Computed values

compound, symmetry, case, theory, mean isomer shift against CaSnO3 or SnO2 [mm/s]
Mg4Pd5Sn4, R3m, tin-119 Mössbauer spectra, r²SCAN, 1.75
CdSn4(PO4)6, R-3, tin-119 Mössbauer spectra, r²SCAN, -0.29
YAu2Sn2, P21/m, tin-119 Mössbauer spectra, r²SCAN, 2.15
La2Cd3Sn3, Pmmm, tin-119 Mössbauer spectra, r²SCAN, 2.33
quasi-skutterudite Ca3Rh4Sn13, -, tin-119 Mössbauer spectra, r²SCAN, 2.22
PtCu2Sn4, R-3m, 119Sn Mössbauer spectrum, r²SCAN, 2.14
Ca2Sn3, Cmce, tin-119 Mössbauer spectra, r²SCAN, 2.21
Ba2Y3Sn4, P21/c, tin-119 Mössbauer spectra, r²SCAN, 1.88
Ba3Pd2Sn3, Cmcm, 119Sn Mössbauer spectrum, r²SCAN, 1.98
Mg4Ni2Sn5, P2/m, tin-119 Mössbauer spectra, r²SCAN, 2.35
InSnSb, Cm, tin-119 Mössbauer spectra, r2SCAN+rVV10, 2.57
MgSn2Sb2, Cmc21, 119Sn Mössbauer spectrum, r2SCAN+rVV10, 3.16
CaSn5Se6, C2/m, tin-119 Mössbauer spectra, r2SCAN+rVV10, 3.77
La2PtAu3Sn4, P-4m2, tin-119 Mössbauer spectra, r²SCAN, 1.86
ordered BaAu2Sn1.5Ge0.5, P-4m2, tin-119 Mössbauer spectra, r²SCAN, 2.02
WPt12Sn3, P4/mmm, tin-119 Mössbauer spectra, r²SCAN, 1.37